Computed values

## a-SiO<sub>2</sub> with a surface OH coverage of 4.1 per nm², tetrakis(ethylmethylamido)hafnium adsorbed on a full inhibitor layer of bis(dimethylamino)dimethylsilane (bound by SiMe2(NMe2)2 + H* → SiC4H12N* + C2H7N; 2.1 per nm²), less one molecule per cell,, in-plane cell area 1.45 nm²
transition-state theory on r2SCAN+rVV10 results
remark: not checked against measurements; one patch of a glass that a learned potential made; the reference layer relaxed to a lower form; the slab has a lower form; with estimated vibrations
Arrhenius E<sub>des</sub> for intact molecular desorption at 250 °C: 0.77 eV
log10 A (s⁻¹), molecular desorption, 250 °C: 20.4
log10 of the rate coefficient for molecular desorption in s⁻¹ at 150 °C: 11.2
log10 of the rate coefficient for molecular desorption in s⁻¹ at 250 °C: 13.0